At the DFT-r2SCAN level, a (110)-oriented RuSc2Te2 surface [No. 122] shows a surface formation energy of 0.9 J m-2.